At the PBE0-D3(BJ)//ωB97X-D3(BJ) level, the dissociative (e,2e) ionization of gas-phase Si(CF3)Cl3 to CF3⁺ and neutral SiCl3 (remark: not checked against measurements) shows a thermochemical threshold at 0 K of 12.45 eV. According to CCSD(T)//ωB97X-D3(BJ), the gas-phase dissociative electron attachment e⁻ + TaOCl2 → TaOCl⁻ + Cl (remark: not checked against measurements) has a thermochemical threshold at 0 K of 3.30 eV. At the r2SCAN-D4//ωB97X-D3(BJ) level, the gas-phase dissociative ionization e⁻ + SiF3(OSiMe3) → SiF2(OSiMe3) + F⁺ + 2 e⁻ (remark: not checked against measurements) shows a thermochemical threshold at 0 K of 24.42 eV. At the r2SCAN-D4//ωB97X-D3(BJ) level, the gas-phase ion-pair formation e⁻ + mmp → CH3OCH2C(O)CH3⁺ + CH3⁻ + e⁻ (parent molecule: 1-methoxy-2-methyl-2-propoxyl radical) (remark: not checked against measurements) shows a thermochemical threshold at 0 K of 8.92 eV. At the ωB97M-V//ωB97X-D3(BJ) level, the gas-phase dissociative electron attachment e⁻ + WF5(NHtBu) → WF5 + NHtBu⁻ (remark: not checked against measurements) shows a thermochemical threshold at 0 K of 2.41 eV. According to PBE0-D3(BJ)//ωB97X-D3(BJ), the gas-phase ion-pair formation e⁻ + Bi(NMe2) → Bi⁺ + NMe2⁻ + e⁻ (remark: not checked against measurements; a ground state's spin is unsure; an atom's spin-orbit lowering may be too small) has a thermochemical threshold at 0 K of 8.50 eV. According to PBE0-D3(BJ)//ωB97X-D3(BJ), the dissociative (e,2e) ionization of gas-phase Ta(NH2)5 to NH2⁺ and neutral Ta(NH2)4 (remark: not checked against measurements) has a thermochemical threshold at 0 K of 14.55 eV. According to PBE0-D3(BJ)//ωB97X-D3(BJ), the gas-phase dissociative ionization e⁻ + GeMe3(CF3) → GeMe3 + CF3⁺ + 2 e⁻ (remark: not checked against measurements) has a thermochemical threshold at 0 K of 12.45 eV. At the B2GP-PLYP-D3(BJ)//ωB97X-D3(BJ) level, the Cl-loss channel forming TaCl2Br2⁻ in DEA to gaseous TaCl3Br2 (remark: not checked against measurements) shows a thermochemical threshold at 0 K of 1.84 eV. At the PBE0-D3(BJ)//ωB97X-D3(BJ) level, the process NH2Cl(g) + e⁻ → NH2(g) + Cl⁺(g) + 2e⁻ (remark: not checked against measurements) shows a thermochemical threshold at 0 K of 15.54 eV. According to B2GP-PLYP-D3(BJ)//ωB97X-D3(BJ), dissociative electron attachment to gas-phase PH2(NCO) forming NCO⁻ and PH2 (remark: not checked against measurements) has a thermochemical threshold at 0 K of 0.03 eV. At the PBE0-D3(BJ)//ωB97X-D3(BJ) level, the gas-phase dissociative ionization e⁻ + ZrCl4(thf) → ZrCl4 + THF⁺ + 2 e⁻ (thf: tetrahydrofuran) (remark: not checked against measurements) shows a thermochemical threshold at 0 K of 9.93 eV.